Ru(0001) surface with a monolayer of hydrogen adsorbed at fcc hollow sites, surface Ru atom (bonded to 2 H and 9 Ru; level with the adsorbate-free surface's top heavy atom; one of 3 alike) beside reacted atomic F (turned into HF (with H from the slab, with no bond to the surface)), adsorption density 0.99 nm⁻² by RPBE ΔSCF on r²SCAN+rVV10 geometries (remark: its lab check passed, but had no case like this; other products may be lower) → Fermi-referenced Ru 3d5/2 XPS binding energy calibrated to a single measured peak 279.76 eV, ΔE_B(Ru 3d5/2) relative to the substrate line -0.24 eV